Computed values

rev-vdW-DF2//r2SCAN+rVV10 predicts that the removal of one surface atom as Au(g) on O/Au(111) with 3.4 O atoms nm⁻² adsorbed on the originally clean surface (in-plane supercell area: 0.87 nm2) (remark: not checked against measurements; a rebuilt layer, which a real surface needn't reach; an upper bound) has a lowest-energy removal cost among the sites examined, any ligands taken off the surface of 3.54 eV.
r2SCAN-D4/SMD//B3LYP-D4 predicts that the aqueous cleavage of the Si-N bond of Si(OSiH3)2(NH2)-NHSiH3 (a cluster model of silicon oxynitride) by F⁻ with NH4⁺ (3 further explicit waters, etchant at 1 mol/L, its parts already together, associative path) (remark: this method missed its lab check) has a relative free energy of the product complex (PC) at 25 °C, with the sum of the isolated reactants set to zero of -31.5 kJ mol⁻¹.
rev-vdW-DF2 gives Ni(iPr-amd)2 adsorbed on Ni/Si-terminated NiSi(111) precovered with 0.6 iPr-amd per nm² (1.54 nm² cell, iPr-amd: N,N'-diisopropylacetamidinate) (remark: the surface itself rearranges) a q_ads (Bader) of -1.92 e, a ΔΦ (after minus before adsorption) of -1.16 eV and a highest harmonic wavenumber of the adsorbate of 3143 1/cm.
HSE06 hybrid DFT predicts that Zr(i) in monoclinic O2Zr (space group P21/c, monoclinic) (μ_tot(q = 0) = 0 μB, μ_tot(q = -1) = 1 μB, q = 0 in a metastable atomic configuration) (remark: such energies were too low in their lab check) has a Franck-Condon photoionization energy for electron release from charge -1 of 1.10 eV.
collision-limit rate theory on r2SCAN-D4//ωB97X-D3(BJ) gives the ligand-exchange pathway from ScHCl2 + AlH3 to ScH2Cl + AlH2Cl in the gas phase (remark: not checked against measurements; no saddle was found, and the real rate may be far lower; the pair may be trapped as a complex) a log10 rate constant (upper bound, cm3 molecule-1 s-1, 100 °C, high-P limit) of -18.3, a log10 rate constant (upper bound, cm3 molecule-1 s-1, 200 °C, high-P limit) of -16.2, a log10 rate constant (upper bound, cm3 molecule-1 s-1, 300 °C, high-P limit) of -14.9 and a log10 rate constant (upper bound, cm3 molecule-1 s-1, 400 °C, high-P limit) of -13.9.
r2SCAN meta-GGA gives W diffusion along the Σ19 (116)[1-10] symmetric tilt grain boundary in bcc Mo (remark: this method missed its lab check) an E(substitutional W) − E(most stable W state there) of 0.00 eV, a substitutional tungsten–molybdenum vacancy pair energy relative to the most stable tungsten state there of 1.06 eV and an energy of interstitial or interstitialcy W above the most favourable W configuration there of 0.42 eV.
BEEF-vdW on rev-vdW-DF2 geometries predicts that an ordered monolayer of the carboxylic acid C5H10O2 (R-COOH → RCOO* + ½ H2, R = butyl) on clean aluminum (111) surface (remark: this kind of calculation missed its lab check) has a grafting density giving the lowest per-molecule energy (of 3.63, 4.15 and 4.84) of 4.15 molecules/nm².
r2SCAN with a full core hole predicts that an O atom (neighbours In at 2.08 Å (which has 5 O), In at 2.10 Å (4 O), In at 2.17 Å (6 O); 2.85 Å from the defect) at an O vacancy (charge 0; the missing O was bonded to 1 In, 1 Ga and 2 Zn; nearest metals Ga at 1.7 Å, Zn at 1.7 Å, In at 2.6 Å, Zn at 2.8 Å and Ga at 3.7 Å) in amorphous InGaZnO4 (cooled at 3 K/ps) (1 eV broadening, energy scale calibrated to ZnO's measured peak) (remark: not checked against measurements; a learned potential made the glass) has an O K-edge absorption intensity at the top of peak 1 of 4 (as a cross section) of 1.09 Mb, an O K-edge absorption cross section at the 2nd of 4 peaks of 0.71 Mb, an O K-edge NEXAFS cross section at the 3rd of 4 maxima of 0.68 Mb and an O K-edge XAS peak cross-section (peak 4 of 4) of 0.47 Mb.
harmonic transition-state theory on rev-vdW-DF2 predicts that the reaction Hf(N(CH3)2)2Cp(NH)* → Hf(N(CH3)2)Cp(NH)* + N(CH3)2* on Hf/N-terminated HfN(100) (remark: this method missed its lab check on barriers) has a log10(k_f/s⁻¹) at 200 °C of 8.7, a log10(k_f/s⁻¹) at 300 °C of 9.5, a log10(k_f/s⁻¹) at 400 °C of 10.1 and a log10 of the site-normalized backward rate constant in s⁻¹ at unit coverages, 300 °C of 4.6.
ωB97M-V/C-PCM//B3LYP-D4 gives Zr–O bond cleavage in Zr(OH)F2-OZr(OH)3 (a cluster model of ZrO2) by H3PO4 in aqueous solution (3 extra explicit H2O, [etchant] = 1 M, incoming ligand coordinates to the metal first) (remark: this method missed its lab check; includes the metal's uptake of water; the metal may hold too few waters; forms with a further bridge, which can be much lower, were left out) a G(reactant complex) − G(separated reactants) at 25 °C of -144.6 kJ mol⁻¹, a relative Gibbs energy of TS1 (Zr-O formation, 25 °C, separated reactants taken as zero) of -134.6 kJ mol⁻¹, a Gibbs free energy at 25 °C of intermediate Int1 (after the metal binds a new ligand other than water, before bond cleavage) referenced to the infinitely separated reactants of -196.6 kJ mol⁻¹, a Gibbs free energy of the second transition state (H transfer) relative to the separated reactants at 25 °C of -158.3 kJ mol⁻¹, a Gibbs energy of the 2nd intermediate with respect to the infinitely separated reactants at 25 °C (bond retained, new group other than water coordinated to the metal) of -180.3 kJ mol⁻¹ and a ΔG(TS3, Zr–O formation) vs. separated reactants at 25 °C of -139.6 kJ mol⁻¹.
rev-vdW-DF2 predicts that (CH3)3CNH2 on the (111) surface of rhodium precovered with 6.0 chlorine atoms per nm² (periodic surface cell of 1.01 square nanometres) has a minimum bond length from adsorbed-species nitrogen to surface rhodium of 2.21 Å, a largest C-C bond length inside the adsorbate of 1.54 Å and a d(C–N) in the adsorbate of 1.52 Å.
HSE06 hybrid DFT gives Sc(Si)–F(i) in 4H-CSi (ground-state configuration in each charge state) (remark: not checked against measurements) a V_rel (q = -2, E_F = VBM) of 17.9 Å3, a ΔV_rel (q = -2, E_F = E_C) of 17.1 Å3, a gradient of formation energy against tensile biaxial strain, (001) plane, charge -2, p-type limit (E_F at VBM) of -480 meV/%, a rate of change of the formation energy with uniaxial-stress tensile strain along [100], q = -2, Fermi energy at the valence band edge, lowest value over orientations of -235 meV/% and a strain coefficient of the formation energy (tension positive) for uniaxial loading along [100] with free lateral relaxation, most positive over orientations, charge -2, Fermi level at E_V of -167 meV/%.
binary-encounter-Bethe (BEB) theory on G0W0 levels//ωB97X-D3(BJ) predicts that gaseous Sc(SiH3)Cl2 (name: dichloro(silyl)scandium) (remark: not checked against measurements) has an electron-impact ionization rate constant (Maxwellian EEDF, T_e = 2 eV) of 4.5e-16 m³/s, an electron-impact ionization rate constant (Maxwellian EEDF, T_e = 3 eV) of 3.8e-15 m³/s, an electron-impact ionization rate constant (Maxwellian EEDF, T_e = 5 eV) of 2.5e-14 m³/s and an electron-impact ionization rate constant (Maxwellian EEDF, T_e = 10 eV) of 1.2e-13 m³/s.
DFT (PBEsol) gives the band of the Mo-O stretch of O bonded to Mo (one mode per cell) at the reacting site after the step O-H* + MoO2Cl2 → O-MoO2Cl* + HCl on HfO2(001) (monoclinic, hydroxylated, 7.6 bridging OH/nm²) (slab model with a cell area of 1.1 nm²) (remark: the product may have lower forms) an average length of the stretching bonds of 1.694 Å.
r2SCAN on r2SCAN+rVV10 geometries predicts that the reaction Si-Si + HBr → Si-Br + H-Si of one molecule with one Si-Si bond in amorphous Si40O70 cell representing SiOₓ at x = 1.75 (selected typical bond: 2.38 Å, target Si coordination: 3 O and 1 Si, leaving Si coordination: 3 O and 1 Si, angles to the bond at the leaving atom: 107°, 108°, 118°) (remark: barely checked against measurements; the glass is a bond-switching model; other bonds change too; probably about 0.2 eV too low, to judge by coupled cluster on molecules) has a barrier height ΔE‡ relative to the infinitely separated molecule and glass of 1.84 eV and an activation energy E_a from the lowest-energy pre-reaction state at the bond of 1.39 eV.
DFT (PBEsol) predicts that AlCo (space group Pm-3m, cubic) (stretched along [111] with all other stress components relaxed to a constant 4 GPa hydrostatic pressure, stress and strain in excess of their hydrostatic values) has a true stress σ at a tensile strain of 15% of 29.6 GPa, a true stress σ at a tensile strain of 17.5% of 30.8 GPa, a true stress σ at a tensile strain of 20% of 31.6 GPa, a true stress σ at a tensile strain of 22.5% of 32.1 GPa, a true stress σ at a tensile strain of 25% of 32.3 GPa and a true stress σ at a tensile strain of 27.5% of 32.2 GPa.
PBEsol ΔSCF on r2SCAN geometries predicts that Al on Zr's site next to Ta on Hf's site in HfZrO4 (space group Pc) (polar orthorhombic phase, Hf and Zr in alternate (001) planes, charge 0, atom: O with 1 Ta at 1.94 Å, 1 Zr at 2.06 Å and 1 Hf at 2.17 Å, 1.9 Å from the defect) (remark: such values missed their lab check) has a ΔE_B(O 1s) relative to the same site in the perfect lattice of -0.14 eV and an O 1s BE shift referenced to the mean over O sites in the pristine host of 0.08 eV.
r2SCAN ΔSCF gives an O atom (neighbours Zn at 1.95 Å (which has 4 O), Zn at 1.96 Å (4 O), Zn at 2.01 Å (4 O), Zn at 2.11 Å (4 O); 2.0 Å from the defect) at an O vacancy (charge +2; the missing O was bonded to 1 Ga and 3 Zn; nearest metals Zn at 2.0 Å, Zn at 2.1 Å, Zn at 2.1 Å, Ga at 2.5 Å and Zn at 3.2 Å) in amorphous In-Ga-Zn-O (In:Ga:Zn = 1:3:6) (remark: not checked against measurements; a learned potential made the glass; without the cell's charged background, about 0.2 eV higher per unit of positive charge) an O 1s BE shift vs. mean O BE of the defect-free film of 0.19 eV.
r2SCAN on r2SCAN+rVV10 geometries gives a C atom (in CH3; bonded to 3 H, and to Si of the surface) of reacted AlMe2Cl (split into CH3AlBrCl (with Br from the slab, with no bond to the surface) and CH3 (on Si)) on Si(100)-(2×1), with one Br on each dimer atom (coverage 0.85 per nm²) (remark: other products may be lower) a Bader atomic charge q(C) in the electronic ground state of -0.69 e, a C Bader charge (core-hole state, incl. hole charge) of -1.44 e and an adsorbate's uptake of Bader electrons in response to core ionisation (overstates the charge transfer) of 0.31.
HSE06 on r2SCAN+rVV10 geometries predicts that a Janus MoSSe homobilayer with atomic sequence S-Mo-Se-Se-Mo-S and stacking sequence AbA BcB from bottom to top (2 GPa out-of-plane compression, bottom-to-top site notation, anions capitalized) (remark: not checked against measurements) has a calculated energy gap of 1.7 eV.
r2SCAN+rVV10//rev-vdW-DF2 predicts that SiHCl3* dissociation to SiHCl2* + Cl* over Si-precovered, Si-terminated NbSi2(10-12) (13.7 adatoms/nm²) (periodic surface cell of 1.53 square nanometres) (remark: the same calculation in rev-vdW-DF2 missed its lab check on clean surfaces' barriers; the surface itself rearranges; the layer has a lower arrangement that the search missed) has a reverse activation energy relative to the separately adsorbed products of 2.04 eV.
HSE06-D3(BJ)//r2SCAN+rVV10 predicts that the etch step (*Ge)(*GeH)GeF2 + HF(g) + H2O(g) → (*GeH)GeF3 + *GeH + H2O(g) (HF breaking the Ge-Ge back bond, with H2O as the proton's relay; once the site has reacted with 1 HF) on (110) surface of germanium with every outermost atom terminated by a single hydrogen atom (lateral cell size: 1.36 nm²) (remark: not checked against measurements; a better way to the gas may need less; other bonds change too) has a desorption energy of the gas-phase product of 0.29 eV.
DD-RSH-CAM predicts that Sr(Zn) in SeZn has a nearest-neighbour Sr–Se distance, charge state +1 of 2.85 Å, a strontium displacement from the lattice site in the +1 charge state of 1.01 Å, a nearest-neighbour Sr–Se distance, charge state 0 of 2.79 Å and a strontium displacement from the lattice site in the 0 charge state of 0.13 Å.
HSE06 on r2SCAN geometries gives an O atom (bonded to 3 In and 1 Ga; 2.69 Å from the defect) at an O vacancy holding one H (charge -1; as H on metal; the missing O was bonded to 2 In and 1 Ga; nearest metals In at 1.9 Å, In at 2.1 Å, Ga at 2.4 Å, Ga at 3.3 Å and Ga at 3.4 Å) in amorphous In-Ga-Zn-O (In:Ga:Zn = 3:2:1) (remark: such values missed their lab check; a learned potential made the glass; it may ionize in a larger cell; metals trap two of the electrons, and in HSE06 such forms are almost never as stable as charge +1) a nuclear quadrupole coupling constant C_Q of ¹⁷O of -1.58 MHz.